First-principles data

r2SCAN+rVV10 with HSE06 band edges gives a bilayer with PtSeS on top of PtS<sub>2</sub> a conduction band lineup (PtSeS measured from PtS<sub>2</sub>) of -0.326 eV. HSE06 with r2SCAN's spin-orbit shift gives SnSe2 on HfSeS a calculated band gap E<sub>g</sub> of HfSeS of 1.41 eV and a calculated band gap E<sub>g</sub> of SnSe<sub>2</sub> of 1.45 eV. r2SCAN+rVV10 with HSE06 band edges gives a TiO<sub>2</sub>(101) [I4<sub>1</sub>/amd]/Zn<sub>2</sub>PN<sub>3</sub>(100) heterostructure a valence band lineup (TiO<sub>2</sub> measured from Zn<sub>2</sub>PN<sub>3</sub>) of -2.13 eV and a conduction band lineup (TiO<sub>2</sub> measured from Zn<sub>2</sub>PN<sub>3</sub>) of -2.75 eV. r²SCAN predicts that ScZr<sub>2</sub>Bi (P4/mmm, #123) (partner: MgO(001)) has a work of adhesion to MgO(001) (r2SCAN) of 1.98 J m-2. r2SCAN+rVV10 predicts that the Sr<sub>2</sub>Nb<sub>5</sub>O<sub>9</sub>(001)/ThIr<sub>5</sub>(10-10) interface has a work of interfacial separation of 2.35 J m-2, a shortest film–substrate distance of 2.10 angstrom and a V<sub>CPD</sub> of -0.605 eV. r²SCAN gives Bi<sub>2</sub>Re<sub>3</sub>O<sub>12</sub> (Aea2, #41) an average volume per atom of 13 A^3/atom. r²SCAN gives TlInO<sub>2</sub>(OH)<sub>2</sub> (Pm, #6) a calculated bandgap of 1.2 eV. r2SCAN+rVV10 gives the HfS<sub>2</sub>(0001)/KErTe<sub>2</sub>(10-14) interface a work of interfacial separation of 0.280 J m-2, a shortest film–substrate distance of 3.39 angstrom and a dipole potential step across the interface of 0.384 eV.